Calculated properties

Zr5Mo (P4/mmm, no. 123), (101) surface, slab thickness = 6.4 Å by DFT (LDA) (remark: doubtful: it includes the strain energy of another functional's geometry) => surface energy 2.05 J/m^2
Cu2AlTeSe2 (Cmc21, no. 36), (100) surface, slab thickness = 5.9 Å by PET-MAD-S 1.6 (machine-learned potential) => surface energy 0.35 J/m^2
MgIn2P2 (P63/mmc, no. 194), (10-10) surface, slab thickness = 10.2 Å by hybrid DFT (HSE06) (remark: doubtful: it includes the strain energy of another functional's geometry) => surface energy 1.22 J/m^2
Sc5MnCu4 (P4/mmm, no. 123), (110) surface, slab thickness = 4.5 Å by DFT (LDA) (remark: doubtful: it includes the strain energy of another functional's geometry) => surface energy 1.23 J/m^2
Au4In2SnSb (I4/mmm, no. 139), (100) surface, slab thickness = 11.2 Å by HISS (remark: doubtful: it includes the strain energy of another functional's geometry) => surface energy 0.42 J/m^2
SrCa2Zn2Ga2 (R-3m), (11-20) surface, 9.0 Å film by DFT (PBEsol) => surface energy 0.91 J/m^2
InPd4Sb3 (Imm2), (010) surface, 11.2 Å film by DFT (r2SCAN) => surface energy 1.08 J/m^2
HfNb2Sb (Cmcm), (001) surface, 5.3 Å film by HISS (remark: doubtful: it includes the strain energy of another functional's geometry) => surface energy 2.09 J/m^2
SrRh2SiGe (P4/nmm, no. 129), (110) surface, slab thickness = 8.5 Å by r2SCAN+SOC (remark: doubtful: it includes the strain energy of another functional's geometry) => surface energy 1.13 J/m^2
Sr2CaAu (Pnma), (100) surface, 11.9 Å film by DFT (PBEsol) => surface energy 0.60 J/m^2
fluorite calcium difluoride, (311) surface, slab thickness = 8.2 Å by r2SCAN+rVV10 => surface energy 1.29 J/m^2 [measured: CaF2 (Fm-3m): surface energy 0.45 J/m² (experimental)]
ZrCuGe (P4/nmm, no. 129), (001) surface, slab thickness = 20.0 Å by BEEF-vdW (remark: doubtful: it includes the strain energy of another functional's geometry) => surface energy 1.93 J/m^2
Ga3N2P (Cmc21, no. 36), (110) surface, slab thickness = 10.2 Å by hybrid DFT (HSE06) => surface energy 1.03 J/m^2
Hf2Zn2Ga (Cmmm, no. 65), (100) surface, slab thickness = 10.5 Å by SCAN+rVV10 (remark: doubtful: it includes the strain energy of another functional's geometry) => surface energy 2.18 J/m^2
Fe2PtNi4 (Cm, no. 8), (010) surface, slab thickness = 6.4 Å by r2SCAN+rVV10 (remark: doubtful: it includes the strain energy of another functional's geometry) => surface energy 2.62 J/m^2
FeCo2Pt5Ni2 (P4/mmm), (110) surface, 7.6 Å film by BEEF-vdW (remark: doubtful: it includes the strain energy of another functional's geometry) => surface energy 2.05 J/m^2
Mg2MnSe3 (Imm2, no. 44), (100) surface, slab thickness = 8.4 Å by DFT (PBEsol) (remark: not the ground state) => surface energy 0.49 J/m^2
KPbBi (P63mc), (10-10) surface, 16.1 Å film by r2SCAN+rVV10 (remark: doubtful: it includes the strain energy of another functional's geometry) => surface energy 0.61 J/m^2
La3Co2Ga3 (C2/m, no. 12), (010) surface, slab thickness = 10.9 Å by rMS-RPBEl (remark: doubtful: it includes the strain energy of another functional's geometry) => surface energy 1.30 J/m^2
Nb3MoRu (Cmcm, no. 63), (001) surface, slab thickness = 9.0 Å by PET-OMat-S (machine-learned potential) => surface energy 2.38 J/m^2
W5Ir4Ni (P4/mmm, no. 123), (110) surface, slab thickness = 5.8 Å by hybrid DFT (HSE06) (remark: doubtful: it includes the strain energy of another functional's geometry) => surface energy 3.77 J/m^2
tetratantalum hafnium pentacarbide (I4/mmm, no. 139), (110) surface, slab thickness = 8.9 Å by DFT (r2SCAN) => surface energy 1.59 J/m^2
KMnSb (P4/nmm), (100) surface, 11.4 Å film by MACE-MPA-0 (machine-learned potential) (remark: not the ground state) => surface energy 0.42 J/m^2
CsMgBi (P4/nmm, no. 129), (100) surface, slab thickness = 10.0 Å by DFT (r2SCAN) => surface energy 0.35 J/m^2
V6Mo (R-3, no. 148), (11-20) surface, slab thickness = 11.1 Å by vdW-DF-cx (remark: doubtful: it includes the strain energy of another functional's geometry) => surface energy 3.24 J/m^2
Cu2Al (Cmcm), (001) surface, 4.2 Å film by mBEEF (remark: doubtful: it includes the strain energy of another functional's geometry) => surface energy 1.26 J/m^2
Ta4N5 (I4/m, no. 87), (100) surface, slab thickness = 3.4 Å by hybrid DFT (HSE06) (remark: doubtful: it includes the strain energy of another functional's geometry) => surface energy 2.09 J/m^2
Mg2Sc2Pt3 (R-3m, no. 166), (11-20) surface, slab thickness = 9.1 Å by HISS (remark: doubtful: it includes the strain energy of another functional's geometry) => surface energy 1.35 J/m^2
Mg2Pt3Pd8 (P-1), (010) surface, 17.7 Å film by DFT (r2SCAN) => surface energy 1.73 J/m^2
ordered Hf0.5Zr0.5TaSi (I4mm, no. 107), (100) surface, slab thickness = 5.7 Å by r2SCAN+SOC (remark: doubtful: it includes the strain energy of another functional's geometry) => surface energy 2.58 J/m^2
Pt8Ni (I4/mmm), (100) surface, 16.5 Å film by hybrid DFT (HSE06) (remark: doubtful: it includes the strain energy of another functional's geometry) => surface energy 1.79 J/m^2
TiCoAgAl (P4mm), (110) surface, 12.1 Å film by PET-OMat-S (machine-learned potential) => surface energy 1.40 J/m^2